crystal  case  functional  remark  mean energy of the second-lowest majority-spin Ta d level in the conduction band relative to the VBM [eV]  onset of the second-lowest majority-spin Ta d-derived conduction-band level above the VBM [eV]  upper edge of the second-lowest majority-spin Ta d resonance in the conduction band relative to the VBM [eV]  filling fraction of the second-lowest Ta d level in the conduction band for the majority spin [%]  Ta character of the second-lowest majority-spin Ta d resonance in the conduction band [%]
α-phase Ga2O3 (space group R-3c) with 6.25% of the Ga atoms replaced by Ta (2.6×10²¹ cm⁻³)  neutral dopants on a regular lattice, r2SCAN cell of the dopant-free crystal, SOC off  LAK on r2SCAN geometries  not checked against measurements; dopant states pin the Fermi level, so the carrier count is an estimate  5.73  5.63  5.78  0.0  73